With PBE, we obtain for CuCoFe$_2$ [P2/m] (lattice parameters set to Fe$_2$CoPd values) a density of states within about 0.2 eV of the Fermi level of 0.949 states/eV per atom, a mean Fermi velocity of 2.812 10⁵ m/s, a spin polarisation near the Fermi level of -62.21 % and a largest spin moment on one atom of 2.689 μB.

Calculations on Ti$_2$MgP$_2$Cl$_2$ [Cm] with vdW-DF-cx+U yield a density of states within about 0.2 eV of the Fermi level of 0.741 states/eV per atom.

With LDA, we obtain for Sn$_2$Ag$_3$Pd$_3$ [Pmm2] (-1.6% (100) biaxial strain) a density of states within about 0.2 eV of the Fermi level of 0.410 states/eV per atom.

With PBE+D3(BJ), we obtain for ZrSeTe [R3m] (remark: doubtful) a density of states within about 0.2 eV of the Fermi level of 0.284 states/eV per atom.

With PBE+D3(BJ), we obtain for δ1-MoN a density of states within about 0.2 eV of the Fermi level of 0.542 states/eV per atom, a mean Fermi velocity of 6.286 10⁵ m/s and an energy relative to the NiAs type structure of 91.47 meV/atom.

Calculations on SbBN2 [R3m] with MS2 yield a density of states within about 0.2 eV of the Fermi level of 0.225 states/eV per atom and a mean Fermi velocity of 5.069 10⁵ m/s.

With PBEsol, we obtain for PtPb$_4$C$_4$Sn [P3m1] a density of states within about 0.2 eV of the Fermi level of 0.433 states/eV per atom.

With PBE, we obtain for VTaTi$_2$ZrN$_5$ [Imm2] (ε_[001] = -1.5%, uniaxial) a density of states within about 0.2 eV of the Fermi level of 0.517 states/eV per atom, a spin polarisation near the Fermi level of 18.00 %, a largest spin moment on one atom of 1.049 μB, an energy relative to the unstrained cell of 2.724 meV/atom and a uniaxial stress, positive in tension of -5.706 GPa.